When L10 AlTi is calculated with r2SCAN, the resistivity at 300 K is 17.1 μΩ cm. Experimentally, AlTi (phase not stated) has a resistivity of 48.5 μΩ cm (fused sample).

We ran r2SCAN on Al4La (space group I4/mmm, #139) and found that its resistivity at 300 K is 23.5 μΩ cm.

We ran r2SCAN on NaSr (space group Pm-3m, #221) and found that its resistivity at 300 K is 5.2 μΩ cm.

When H-phase Ti2CS (-1% biaxial strain in the (0001) plane) is calculated with PBEsol, the resistivity at 300 K is 13.8 μΩ cm. Measurements on unstrained Ti2CS (MAX phase, P63/mmc) find a resistivity of 52 μΩ cm (300 K, residual resistivity ratio 2.3).